Simulation summary

wurtzite ZnO (P63mc), Mn on Zn's site, charge 0, spin 5/2, about C3v symmetry, nucleus: O with 4 Zn at 1.97 to 1.98 Å, 4.97 Å from the atom with the most spin, mean of 9 alike | DD-PBE0 on HSE06 geometries | ¹⁷O Fermi contact term: -0.43 MHz | electron–nuclear dipolar coupling constant T for ¹⁷O (A∥ = A_iso + 2T): -0.11 MHz | e²qQ/h for ¹⁷O: -0.11 MHz | atomic spin population (Voronoi partitioning): 0.001 electrons
baddeleyite (ZrO2), F replacing O paired with La replacing Zr (F_O–La_Zr), charge +1, spin 1/2, on the O site with 3 Zr at a mean 2.09 Å, about C1 symmetry, nucleus: O with 2 Zr at 2.06 to 2.12 Å, 1 O at 2.10 Å and 1 La at 2.36 Å, with the most spin | PBEsol on HSE06 geometries (remark: a lower, rearranged state exists) | ¹⁷O Fermi contact term: -37.1 MHz | electron–nuclear dipolar coupling constant T for ¹⁷O (A∥ = A_iso + 2T): -66.7 MHz | e²qQ/h for ¹⁷O: -6.35 MHz | atomic spin population (Voronoi partitioning): 0.418 electrons
HfO2 (hafnium oxide) (Pca21), Sc replacing Hf paired with Ti replacing Hf (Sc_Hf–Ti_Hf), charge 0, spin 1/2, about C1 symmetry, nucleus: O with 3 Hf at 2.13 to 2.21 Å and 1 Ti at 2.28 Å, 2.61 Å from the atom with the most spin | PBEsol on HSE06 geometries (remark: a lower, rearranged state exists; the electron may be partly the host's own) | ¹⁷O Fermi contact term: -3.77 MHz | electron–nuclear dipolar coupling constant T for ¹⁷O (A∥ = A_iso + 2T): -6.34 MHz | e²qQ/h for ¹⁷O: -2.35 MHz | atomic spin population (Voronoi partitioning): 0.038 electrons
corundum (Al2O3), Nb replacing Al (Nb_Al), charge 0, spin 1, about C3 symmetry, nucleus: O with 3 Al at 1.84 to 2.01 Å and 1 Nb at 2.12 Å, 2.12 Å from the atom with the most spin, mean of 3 alike | HSE06 | ¹⁷O Fermi contact term: -1.04 MHz | electron–nuclear dipolar coupling constant T for ¹⁷O (A∥ = A_iso + 2T): -1.29 MHz | e²qQ/h for ¹⁷O: 2.64 MHz | asymmetry parameter η: 0.50 | atomic spin population (Voronoi partitioning): 0.045 electrons | p-orbital spin population in the atom's PAW sphere: 0.007 electrons
HfSiO4 (I41/amd), B on Si's site next to B on Si's site, charge -1, spin 1/2, about C1 symmetry, nucleus: O with 1 B at 1.45 Å and 2 Hf at 2.13 to 2.23 Å, 2.51 Å from the atom with the most spin | PBEsol on HSE06 geometries (remark: this charge is never the stable one) | ¹⁷O Fermi contact term: -2.41 MHz | electron–nuclear dipolar coupling constant T for ¹⁷O (A∥ = A_iso + 2T): -12.7 MHz | e²qQ/h for ¹⁷O: -3.07 MHz | atomic spin population (Voronoi partitioning): 0.082 electrons
cubic Y2O3 (Ia-3), Al replacing Y paired with Si replacing Y (Al_Y–Si_Y), charge 0, spin 1/2, on the Y site with 6 O at a mean 2.28 Å and the Y site with 6 O at a mean 2.28 Å, about C1 symmetry, nucleus: O with 4 Y at 2.22 to 2.30 Å, 4.18 Å from the atom with the most spin | DD-PBE0 on HSE06 geometries (remark: this charge is never the stable one) | ¹⁷O Fermi contact term: -14.9 MHz | electron–nuclear dipolar coupling constant T for ¹⁷O (A∥ = A_iso + 2T): -2.71 MHz | atomic spin population (Voronoi partitioning): 0.060 electrons
HfZrO4 (Pc), Al on Zr's site next to Y on Zr's site, polar orthorhombic phase, Hf and Zr in alternate (001) planes, charge -1, spin 1/2, about C1 symmetry, nucleus: O with 1 Hf at 2.05 Å, 1 Zr at 2.12 Å and 1 Y at 2.14 Å, 2.93 Å from the atom with the most spin | HSE06 (remark: this charge is never the stable one) | ¹⁷O Fermi contact term: -3.96 MHz | electron–nuclear dipolar coupling constant T for ¹⁷O (A∥ = A_iso + 2T): -3.70 MHz | e²qQ/h for ¹⁷O: 1.47 MHz | asymmetry parameter η: 0.89 | atomic spin population (Voronoi partitioning): 0.020 electrons | N_s↑ − N_s↓ in the atom's PAW sphere: 0.001 electrons
rock-salt MgO, N replacing O paired with N replacing O (N_O–N_O), charge +1, spin 1/2, about D2h symmetry, nucleus: O with 6 Mg at 1.95 to 2.14 Å, 3.16 Å from the atom with the most spin, mean of 4 alike | r²SCAN on HSE06 geometries (remark: this charge is never the stable one; in a test radical the isotropic part was over 25% off the all-electron value) | ¹⁷O Fermi contact term: 0.89 MHz | electron–nuclear dipolar coupling constant T for ¹⁷O (A∥ = A_iso + 2T): -0.12 MHz
monoclinic Ga2O3, C replacing O paired with a Li interstitial defect (C_O–Li_i), charge 0, spin 1/2, on the O site with 4 Ga at a mean 2.01 Å, about C1 symmetry, nucleus: O with 3 Ga at 1.84 to 1.96 Å, 3.03 Å from the atom with the most spin | r²SCAN on HSE06 geometries (remark: this charge is never the stable one; in a test radical the isotropic part was over 25% off the all-electron value) | ¹⁷O Fermi contact term: -21.2 MHz | electron–nuclear dipolar coupling constant T for ¹⁷O (A∥ = A_iso + 2T): -4.88 MHz
rutile GeO2, Co replacing Ge (Co_Ge), charge -2, spin 3/2, about D2h symmetry, nucleus: O with 2 Ge at 1.81 Å and 1 Co at 2.01 Å, 2.01 Å from the atom with the most spin, mean of 2 alike | DD-PBE0 on HSE06 geometries | ¹⁷O Fermi contact term: -21.9 MHz | electron–nuclear dipolar coupling constant T for ¹⁷O (A∥ = A_iso + 2T): -1.94 MHz | e²qQ/h for ¹⁷O: 6.78 MHz | atomic spin population (Voronoi partitioning): 0.041 electrons
rutile TiO2, Ir replacing Ti (Ir_Ti), charge +3, spin 1, about D2h symmetry, nucleus: O with 3 Ti at 1.94 to 1.98 Å, 3.54 Å from the atom with the most spin, mean of 4 alike | PBEsol on HSE06 geometries (remark: the ground state is unsure) | ¹⁷O Fermi contact term: -1.48 MHz | electron–nuclear dipolar coupling constant T for ¹⁷O (A∥ = A_iso + 2T): -0.88 MHz | e²qQ/h for ¹⁷O: 1.05 MHz | atomic spin population (Voronoi partitioning): 0.010 electrons
hexagonal La2O3 (P-3m1), F on O's site next to Ge on La's site, charge -1, spin 1/2, on the O site with 4 La at a mean 2.39 Å, about C1 symmetry, nucleus: O with 3 La at 2.25 to 2.34 Å, 2.65 Å from the atom with the most spin | PBEsol on HSE06 geometries (remark: this charge is never the stable one) | ¹⁷O Fermi contact term: -6.76 MHz | electron–nuclear dipolar coupling constant T for ¹⁷O (A∥ = A_iso + 2T): -5.68 MHz | e²qQ/h for ¹⁷O: -1.33 MHz | atomic spin population (Voronoi partitioning): 0.052 electrons
antiferrodistortive SrTiO3, Mn replacing Ti (Mn_Ti), charge 0, spin 3/2, about C1 symmetry, nucleus: O with 1 Ti at 1.92 Å, 1 Mn at 1.95 Å and 2 Sr at 2.66 to 2.69 Å, 1.95 Å from the atom with the most spin | DD-PBE0 on HSE06 geometries (remark: some of the distortion may be the host's own; its structure isn't quite that of the measured centre) | ¹⁷O Fermi contact term: 0.51 MHz | electron–nuclear dipolar coupling constant T for ¹⁷O (A∥ = A_iso + 2T): 1.84 MHz | e²qQ/h for ¹⁷O: -3.60 MHz | atomic spin population (Voronoi partitioning): 0.012 electrons
InGaZnO4 (P2/m), vanadium (V, which isn't a vacancy) on Ga's site, Ga and Zn ordered in rows, charge 0, spin 1, about Cs symmetry, nucleus: O with 1 V at 1.89 Å, 2 Zn at 1.98 Å and 1 Ga at 2.15 Å, 1.89 Å from the atom with the most spin | r²SCAN on HSE06 geometries (remark: in a test radical the isotropic part was over 25% off the all-electron value) | ¹⁷O Fermi contact term: 1.52 MHz | electron–nuclear dipolar coupling constant T for ¹⁷O (A∥ = A_iso + 2T): -2.15 MHz
alpha-quartz SiO2 (P3221), Ga replacing Si paired with a Cu interstitial defect (Ga_Si–Cu_i), charge -1, spin 1/2, about C1 symmetry, nucleus: O with 2 Si at 1.60 to 1.72 Å and 1 Cu at 2.29 Å, 2.29 Å from the atom with the most spin | PBEsol on HSE06 geometries (remark: this charge is never the stable one) | ¹⁷O Fermi contact term: -171 MHz | electron–nuclear dipolar coupling constant T for ¹⁷O (A∥ = A_iso + 2T): -20.7 MHz | e²qQ/h for ¹⁷O: -4.42 MHz | atomic spin population (Voronoi partitioning): 0.145 electrons
rutile SnO2 (P42/mnm), Ca replacing Sn (Ca_Sn), charge +1, spin 3/2, about Cs symmetry, nucleus: O with 3 Sn at 2.04 to 2.12 Å, 2.8 Å from the atom with the most spin, mean of 2 alike | DD-PBE0 on HSE06 geometries (remark: the ground state is unsure) | ¹⁷O Fermi contact term: -1.57 MHz | electron–nuclear dipolar coupling constant T for ¹⁷O (A∥ = A_iso + 2T): 1.64 MHz | e²qQ/h for ¹⁷O: 6.32 MHz | atomic spin population (Voronoi partitioning): 0.050 electrons
bixbyite In2O3 (Ia-3), C on O's site next to interstitial H, charge 0, spin 1/2, about C1 symmetry, nucleus: O with 4 In at 2.18 to 2.25 Å and 1 H at 2.19 Å, 2.83 Å from the atom with the most spin | r²SCAN on HSE06 geometries (remark: this charge is never the stable one; in a test radical the isotropic part was over 25% off the all-electron value) | ¹⁷O Fermi contact term: -16.3 MHz | electron–nuclear dipolar coupling constant T for ¹⁷O (A∥ = A_iso + 2T): -6.86 MHz